We ran r2SCAN on the Nb-Ru compound Nb4Ru in Fmmm, no. 69 and found that its density of states N(E) averaged over approximately E_F ± 0.2 eV is 1.056 states/eV per atom. We ran r²SCAN+rVV10 on the Cd-Mn-Sn compound CdMnSn in P4/nmm, no. 129 (remark: not the ground state) and found that its ρ_calc is 7.484 g/cm3, its mean nearest-neighbour distance is 2.832 Å, its lattice parameter along the a axis is 4.340 Å, its unit-cell edge length c is 6.739 Å and its Cd-site bond length averaged over the 8 nearest neighbours is 3.017 Å.